Calculated properties

With HSE06@PBE, we obtain for a 2D form of GeTe an IP of 4.11 eV.
With DFT-PBEsol, we obtain for a sheet of Ge2NBr an IP of 5.10 eV.
With DFT-PBEsol, we obtain for a 2D form of WSSe (in-plane strain: +0.8%, biaxial) (remark: doubtful) an IP of 5.30 eV.
With RPBE, we obtain for a 2D form of MoW2S4Se2 (in-plane strain: +4%, biaxial) (remark: doubtful) an IP of 5.58 eV.
Calculations on a 2D form of WCu2S4 with DFT-PBEsol yield an IP of 5.69 eV.
With DFT-PBE, we obtain for a 2D form of Zr2Se3S3 (in-plane strain: +1%, biaxial) (remark: doubtful) an IP of 5.24 eV.
Calculations on a 2D form of MoW2S3Se3 (-1.2% in-plane uniaxial strain perpendicular to the shortest lattice vector) with DFT-PBE (remark: doubtful) yield an IP of 5.27 eV.
With DFT (r2SCAN), we obtain for a 2D form of W2S3Se (remark: doubtful) an IP of 5.92 eV.
With DFT (LDA), we obtain for a 2D form of PtSe2 an IP of 5.90 eV.
With DFT (r2SCAN), we obtain for a 2D form of In2SeS (remark: doubtful) an IP of 6.49 eV.
With DFT-PBEsol, we obtain for a 2D form of MoSSe (in-plane strain: +4.8%, biaxial) an IP of 5.46 eV.
With DFT-PBEsol, we obtain for a 2D form of CdBrI (in-plane strain: -0.8%, biaxial) (remark: doubtful) an IP of 6.36 eV.
With hybrid DFT (HSE06), we obtain for a 2D form of CdO (in-plane strain: -1.2%, biaxial) an IP of 4.70 eV.
Calculations on a 2D form of InBiSe3 (in-plane strain: +1.6%, biaxial) with DFT-PBE (remark: doubtful) yield an IP of 6.16 eV.
Calculations on a sheet of Al3TeSeS with DFT (LDA) yield an IP of 5.78 eV.
Calculations on a 2D form of InScSb2Te6 with MS2 (remark: doubtful) yield an IP of 4.86 eV.
Calculations on a 2D form of Zr2S3Se (at the lattice parameters of Sn2S3Se) with DFT-PBEsol yield an IP of 6.08 eV.
With DFT-PBEsol, we obtain for a 2D form of SnSSe (in-plane strain: +2.4%, biaxial) (remark: doubtful) an IP of 6.27 eV.
Calculations on a 2D form of SnSe with hybrid DFT (HSE06) yield an IP of 4.40 eV.
With DFT-PBE, we obtain for a 2D form of In8Te4Se3S (in-plane strain: +3%, biaxial) (remark: doubtful) an IP of 5.39 eV.
With hybrid DFT (HSE06), we obtain for a sheet of GeSe an IP of 4.77 eV.
With hybrid DFT (HSE06), we obtain for a 2D form of CdSnSSe (remark: doubtful) an IP of 4.41 eV.
With DFT-PBE, we obtain for a 2D form of PtHfSe2Te2 (remark: doubtful) an IP of 4.98 eV.
With HSE06@PBE, we obtain for a sheet of In5GaSe6 (+2.4% biaxial strain in its plane) an IP of 6.28 eV.
With WC, we obtain for a 2D form of GaBiTe3 (at the lattice parameters of BiSbTe3) (remark: doubtful) an IP of 4.50 eV.
Calculations on a 2D form of GaSBr with DFT (r2SCAN) yield an IP of 6.66 eV.
With r2SCAN+D3(BJ), we obtain for a 2D form of SbP (remark: doubtful) an IP of 4.46 eV.
With PW91, we obtain for a 2D form of SnO (at the lattice parameters of CdO) an IP of 5.11 eV.
With DFT-PBE, we obtain for a 2D form of Cd2Mg2I5Cl3 (in-plane strain: +1%, biaxial) an IP of 6.15 eV.
With HSE06@PBE, we obtain for a sheet of CaH2O2 an IP of 6.36 eV.
Calculations on a 2D form of Bi2Te3 (in-plane strain: -1%, biaxial) with PBE+D3(BJ) yield an IP of 5.35 eV.
Calculations on a sheet of MoSe2 (on the lattice of MoS2) with DFT-PBE yield an IP of 5.14 eV.